Calculated properties

| formula | space group | case | theory | remark | ΔE_f [eV] |
|---|---|---|---|---|---|
| Tl2KCsO2 | P-1 | point defect Cs_i^0, 36-atom host supercell, chemical potentials taken from the elemental phases | PET-OMat-S (machine-learned potential) | - | 1.14 |
| Ge5SiN8 | I-4 | neutral N interstitial, 28-atom cell, from the pure elements | r2SCAN+D3(BJ)-ATM | doubtful: it includes the strain energy of another functional's geometry | 4.08 |